Simulation summary

- α-cristobalite SiO2(101) with a single-silanol density of 4.9 nm⁻², band of the C-C stretch of CH3 bonded to C (the lower in wavenumber of 2 such; one mode per cell) at the reacting site after the step O-H* + Ru(EtCp)(dmpd) → O-Ru(dmpd)* + EtCpH (dmpd = 2,4-dimethylpentadienyl), 1.6 nm² cell: PBEsol (remark: not checked against measurements; the product may have lower forms; rough, from few k-points) infrared intensity (per cell, summed over both in-plane directions) 5.9 km/mol
- adsorbate-free m-HfO2(001), etch step *HfF3 + HF(g) → *HfF3-F + H (on 1 OH), where F is shared with Hf (HF splitting its H-F bond; once the site has reacted with 3 HF), 1.06 nm² cell: ωB97M-V//r²SCAN+rVV10 (remark: not checked against measurements; the surface is metastable, as it has a lower form) adsorption energy before reaction (negative if bound) -0.59 eV, reaction energy (from the separated reactants to the product) -1.30 eV